α-Ta2C by optB86b-vdW (remark: doubtful: it includes the strain energy of another functional's geometry) → formation energy -0.7 eV per atom [expt.: formation enthalpy -203 kJ/mol (298 K)]